a-In–Ga–Zn–O with cation ratio In:Ga:Zn = 3:1:2, In atom (neighbours O at 2.09, 2.12, 2.19, 2.19, 2.25 and 2.29 Å; nearest metal Ga at 2.77 Å; 2.64 Å from the defect) at interstitial H (charge 0; as H on metal; nearest metals Zn at 1.7 Å, In at 2.6 Å, In at 2.7 Å, Zn at 3.0 Å and Ga at 3.0 Å)
functional: HSE06 on r2SCAN geometries
remark: a learned potential made the glass; the structure isn't a minimum in HSE06; this form is never the stable one in HSE06
s-orbital spin population in the atom's PAW sphere: -0.003 electrons
l = 1 projected spin population in the atom's PAW augmentation sphere: -0.003 electrons
d-orbital spin population in the atom's PAW sphere: 0.000 electrons

missing O atom near the interface of amorphous HfO2 with amorphous In3GaZn2O8, 2.0 Å deep in the a-HfO2 layer measured from interface 1, bonded to 2 Hf and 1 Zn
functional: r2SCAN
remark: one site in one model; shallow levels aren't counted; a lower structure may be missing
most stable charge state over the full EF range of the a-In3GaZn2O8 bandgap: 2 e